{"formula": "zinc oxide (ZnO)", "sg": "P6₃mc", "case": "wurtzite phase, under pure shear stress on the (10-10) plane in the [0001] direction", "xc": "RPBE", "remark": "not checked against measurements; in r2SCAN an instability sets in before the peak; the crystal gives way abruptly", "engineering shear strain at the peak stress [%]": 35}
{"formula": "TaN", "sg": "P-6m2", "case": "WC-type structure, in shear on (11-22) along [11-2-3], other stresses relaxed", "xc": "DFT (PBEsol)", "remark": "not checked against measurements", "engineering shear strain at the peak stress [%]": 24.5}
{"formula": "molybdenum (Mo)", "sg": "Im-3m", "case": "fully relaxed (001)[100] shear deformation", "xc": "RPBE", "remark": "not checked against measurements", "engineering shear strain at the peak stress [%]": 24.5}
{"formula": "gallium nitride (GaN)", "sg": "P6₃mc", "case": "wurtzite phase, under pure shear stress on the (10-10) plane in the [-12-10] direction", "xc": "DFT (PBEsol)", "remark": "not checked against measurements", "engineering shear strain at the peak stress [%]": 28}
{"formula": "iridium (Ir)", "sg": "Fm-3m", "case": "fully relaxed (001)[100] shear deformation", "xc": "DFT (r2SCAN)", "remark": "not checked against measurements; in r2SCAN an instability sets in before the peak", "engineering shear strain at the peak stress [%]": 14}
{"formula": "nickel (Ni)", "sg": "Fm-3m", "case": "fully relaxed (111)[11-2] shear deformation", "xc": "DFT (PBEsol)", "remark": "not checked against measurements", "engineering shear strain at the peak stress [%]": 14}
{"formula": "zirconium diboride (ZrB₂)", "sg": "P6/mmm", "case": "AlB₂-type phase, under pure shear stress on (0001) along [1-100]", "xc": "DFT (PBEsol)", "remark": "not checked against measurements; in r2SCAN an instability sets in before the peak", "engineering shear strain at the peak stress [%]": 28}
{"formula": "Au", "sg": "Fm-3m", "case": "in shear on (110) along [001], other stresses relaxed", "xc": "RPBE", "remark": "not checked against measurements; in r2SCAN an instability sets in before the peak", "engineering shear strain at the peak stress [%]": 15.7}
{"formula": "rhodium (Rh)", "sg": "Fm-3m", "case": "fully relaxed (111)[11-2] shear deformation", "xc": "RPBE", "remark": "not checked against measurements", "engineering shear strain at the peak stress [%]": 15.2}
{"formula": "aluminum nitride (AlN)", "sg": "P6₃mc", "case": "wurtzite phase, under pure shear stress on the (11-22) plane in the [11-2-3] direction", "xc": "DFT (PBEsol)", "remark": "not checked against measurements", "engineering shear strain at the peak stress [%]": 14}
{"formula": "tantalum (Ta)", "sg": "Im-3m", "case": "fully relaxed (001)[100] shear deformation", "xc": "RPBE", "remark": "not checked against measurements", "engineering shear strain at the peak stress [%]": 21.9}
{"formula": "silicon carbide (SiC)", "sg": "P6₃mc", "case": "4H, (10-10)[0001] shear, all other stress components relaxed", "xc": "DFT (PBEsol)", "remark": "not checked against measurements", "engineering shear strain at the peak stress [%]": 27.1}